{"compound": "zinc-blende gallium arsenide", "system": "Al_{i} defect", "method": "r2SCAN", "remark": "the guest may have taken a host atom's site", "Q_Bader(Al), q = +1 [e]": 2.09}
{"compound": "amorphous In-Ga-Zn-O (In:Ga:Zn = 2:1:1)", "system": "O atom (neighbours Ga at 1.85 Å (which has 4 O), Ga at 1.86 Å (4 O), Zn at 1.99 Å (4 O); 2.59 Å from the defect) at an O vacancy (charge +1; the missing O was bonded to 2 In and 2 Zn; nearest metals Zn at 1.9 Å, Zn at 2.0 Å, In at 2.4 Å, In at 2.5 Å and Ga at 3.3 Å)", "method": "r2SCAN", "remark": "a learned potential made the glass; it may ionize in a larger cell; this form is never the stable one in HSE06", "Ns↑ − Ns↓ in the atom's PAW sphere [electrons]": 0.003, "p-orbital spin population in the atom's PAW sphere [electrons]": 0.022}
{"compound": "amorphous TiO2 surface with an OH density of 4.1 nm⁻²", "system": "reaction [C5H5N]H* + Ru(EtCp)2 → [C5H5N]Ru(EtCp)* + EtCpH (Ru(EtCp)2 = bis(ethylcyclopentadienyl)ruthenium) at a full inhibitor layer of pyridine (bound by pyridine + H* → C5H6N*; 1.4 per nm²), supercell area 1.46 nm², p_gas = 10 Pa", "method": "transition-state theory on rev-vdW-DF2//r2SCAN+rVV10", "remark": "not checked against measurements; one patch of a glass that a learned potential made; the reference layer relaxed to a lower form; with estimated vibrations", "common logarithm of the net per-site reaction rate in s⁻¹ at 150 °C, competition from other reactions ignored": -22.8, "common logarithm of the net per-site reaction rate in s⁻¹ at 250 °C, competition from other reactions ignored": -18.8, "common logarithm of the net per-site reaction rate in s⁻¹ at 350 °C, competition from other reactions ignored": -16.0}
{"compound": "Sc-doped polar orthorhombic (Pca2_1) ZrO2 with Sc on 6.25% of cation sites, compensating vacancies on 1.56% and uncompensated vacancies on 1.56% of the O sites", "system": "fully relaxed, single Zr30Sc2O62 SQS", "method": "PBEsol", "remark": "not checked against measurements", "isotropic aggregate bulk modulus, (KV + KR)/2 [GPa]": 202, "modulus of rigidity (Hill average) [GPa]": 95}
{"compound": "gas-phase dissociative electron attachment e⁻ + HfCl3(NEt2) → HfCl2(NEt2) + Cl⁻", "method": "r2SCAN-D4//ωB97X-D3(BJ)", "remark": "not checked against measurements", "thermodynamic energy threshold E_thr at 0 K [eV]": 1.75}
{"compound": "an isolated pair of neutral F and Hf atoms", "system": "lowest electronic state found, spin-unrestricted", "method": "scalar-relativistic r2SCAN", "Nα − Nβ at R = 1.2 Å": 1, "Nα − Nβ at R = 1.3 Å": 1, "Nα − Nβ at R = 1.4 Å": 1, "Nα − Nβ at R = 1.5 Å": 1, "Nα − Nβ at R = 1.6 Å": 1}
{"compound": "SiClI on Si-terminated HfSi(210) (b < c < a setting)", "method": "r2SCAN+rVV10//rev-vdW-DF2", "remark": "the same calculation in rev-vdW-DF2 missed its lab check", "E_f (vs. HCl(g), SiH4(g), HI(g), H2(g)) [eV]": -2.98}
{"compound": "amorphous Al2O3 surface with an OH density of 7.2 nm⁻²", "system": "reaction AlMe3 → AlMe2* + Me* (AlMe3 = trimethylaluminium) at a full inhibitor layer of bis(dimethylamino)dimethylsilane (bound by SiMe2(NMe2)2 + H* → SiC4H12N* + C2H7N; 1.8 per nm²), supercell area 1.11 nm², p_gas = 10 Pa", "method": "transition-state theory on optB88-vdW//r2SCAN+rVV10", "remark": "not checked against measurements; from a constrained structure, not a true saddle; one patch of a glass that a learned potential made; the slab has a lower form; the true top may be higher; with estimated vibrations", "log10 of the first-order rate constant for reaction of the adsorbed species, in s⁻¹, at 250 °C": -1.2}